DFT results

Formula & Symmetry & Method & Formation energy [eV per atom] \\
\hline
cubic Cs4TlCa3Br12 & Im-3m & r2SCAN+rVV10 & -1.98 \\